DFT results

wurtzite GaN (P6_3mc), complex of a P dopant on a N site and an interstitial H atom, in its lowest form at each charge by DD-r2SCAN (remark: not checked against measurements) -> min eig(Pij), elastic dipole tensor, q = +1, EF − E_VBM = 0 (positive for expansion) 21.2 eV, middle of the three eigenvalues of the elastic dipole P, charge state q = +1, Fermi level pinned at the VBM, P > 0 for expansion 26.2 eV, highest principal component of the elastic dipole tensor, P_max (charge state +1, Fermi level at the valence band maximum, positive for expansion of the host) 31.5 eV
HfO2 (Pca21), Al on Hf's site next to F on O's site, in its lowest form at each charge by HSE06 (remark: not checked against measurements) -> algebraically smallest eigenvalue of Pij, the elastic dipole tensor, in the 0 charge state (positive if the crystal expands) -7.4 eV, intermediate eigenvalue of the elastic dipole tensor in charge state 0 (positive for lattice expansion) -3.2 eV, maximum eigenvalue of the elastic dipole tensor Pij for q = 0 (positive = expansive) 3.3 eV
wurtzite AlN (P6_3mc), complex of a Mg dopant on an Al site and a Si dopant on an Al site, in its lowest form at each charge by DD-r2SCAN (remark: not checked against measurements) -> min eig(Pij), elastic dipole tensor, q = +1, EF − E_VBM = 0 (positive for expansion) 0.6 eV, middle of the three eigenvalues of the elastic dipole P, charge state q = +1, Fermi level pinned at the VBM, P > 0 for expansion 2.1 eV, highest principal component of the elastic dipole tensor, P_max (charge state +1, Fermi level at the valence band maximum, positive for expansion of the host) 4.5 eV
3C-SiC (F-43m), Mn dopant on a Si site, in its lowest form at each charge by HSE06 (remark: not checked against measurements) -> algebraically smallest eigenvalue of Pij, the elastic dipole tensor, in the 0 charge state (positive if the crystal expands) 1.9 eV, intermediate eigenvalue of the elastic dipole tensor in charge state 0 (positive for lattice expansion) 1.9 eV, maximum eigenvalue of the elastic dipole tensor Pij for q = 0 (positive = expansive) 9.4 eV
Si-I, interstitial Au atom, in the lowest form on its migration path by HSE06 (remark: the same calculation in r2SCAN missed its lab check) -> min eig(Pij), elastic dipole tensor, q = +1, EF − E_VBM = 0 (positive for expansion) 8.8 eV, middle of the three eigenvalues of the elastic dipole P, charge state q = +1, Fermi level pinned at the VBM, P > 0 for expansion 12.4 eV, highest principal component of the elastic dipole tensor, P_max (charge state +1, Fermi level at the valence band maximum, positive for expansion of the host) 12.4 eV
bixbyite In2O3 (Ia-3), complex of a Fe dopant on an In site and a vacant In site, in the lowest form on its migration path by PBEsol (remark: a rival form or path lies close; the supercell may bias an open shell's anisotropy; not checked against measurements) -> min eig(Pij), elastic dipole tensor, q = -3, EF − E_VBM = 0 (positive for expansion) -1.1 eV, middle of the three eigenvalues of the elastic dipole P, charge state q = -3, Fermi level pinned at the VBM, P > 0 for expansion -0.6 eV, highest principal component of the elastic dipole tensor, P_max (charge state -3, Fermi level at the valence band maximum, positive for expansion of the host) 4.1 eV
beta-Ga2O3, complex of a Li dopant on a Ga site and a Li dopant on a Ga site, in its lowest form at each charge by HSE06 (remark: the supercell may bias an open shell's anisotropy; not checked against measurements) -> min eig(Pij), elastic dipole tensor, q = -1, EF − E_VBM = 0 (positive for expansion) -3.2 eV, middle of the three eigenvalues of the elastic dipole P, charge state q = -1, Fermi level pinned at the VBM, P > 0 for expansion 5.0 eV, highest principal component of the elastic dipole tensor, P_max (charge state -1, Fermi level at the valence band maximum, positive for expansion of the host) 15.5 eV
β-Si3N4 (P63/m), Pb on Si's site, in its lowest form at each charge by HSE06 (remark: not checked against measurements) -> algebraically smallest eigenvalue of Pij, the elastic dipole tensor, in the 0 charge state (positive if the crystal expands) 20.4 eV, intermediate eigenvalue of the elastic dipole tensor in charge state 0 (positive for lattice expansion) 24.5 eV, maximum eigenvalue of the elastic dipole tensor Pij for q = 0 (positive = expansive) 25.2 eV
HfZrO4 (Pc), Al on Hf's site next to interstitial H, an ordered alloy, in its lowest form at each charge by DD-r2SCAN (remark: not checked against measurements) -> min eig(Pij), elastic dipole tensor, q = -2, EF − E_VBM = 0 (positive for expansion) -3.6 eV, middle of the three eigenvalues of the elastic dipole P, charge state q = -2, Fermi level pinned at the VBM, P > 0 for expansion -1.3 eV, highest principal component of the elastic dipole tensor, P_max (charge state -2, Fermi level at the valence band maximum, positive for expansion of the host) 11.0 eV
monoclinic ZrO2, Zn dopant on a Zr site, in its lowest form at each charge by HSE06 (remark: not checked against measurements) -> min eig(Pij), elastic dipole tensor, q = -2, EF − E_VBM = 0 (positive for expansion) -2.1 eV, middle of the three eigenvalues of the elastic dipole P, charge state q = -2, Fermi level pinned at the VBM, P > 0 for expansion -0.8 eV, highest principal component of the elastic dipole tensor, P_max (charge state -2, Fermi level at the valence band maximum, positive for expansion of the host) 7.3 eV
α-Al2O3 (R-3c), Cr dopant on an Al site, in its lowest form at each charge by HSE06 (remark: the supercell may bias an open shell's anisotropy; not checked against measurements) -> min eig(Pij), elastic dipole tensor, q = +1, EF − E_VBM = 0 (positive for expansion) 0.2 eV, middle of the three eigenvalues of the elastic dipole P, charge state q = +1, Fermi level pinned at the VBM, P > 0 for expansion 0.2 eV, highest principal component of the elastic dipole tensor, P_max (charge state +1, Fermi level at the valence band maximum, positive for expansion of the host) 8.1 eV
low quartz (SiO2), interstitial K atom, in its lowest form at each charge by DD-r2SCAN (remark: depends on the cell's size; not checked against measurements) -> min eig(Pij), elastic dipole tensor, q = +1, EF − E_VBM = 0 (positive for expansion) 4.7 eV, middle of the three eigenvalues of the elastic dipole P, charge state q = +1, Fermi level pinned at the VBM, P > 0 for expansion 4.9 eV, highest principal component of the elastic dipole tensor, P_max (charge state +1, Fermi level at the valence band maximum, positive for expansion of the host) 11.5 eV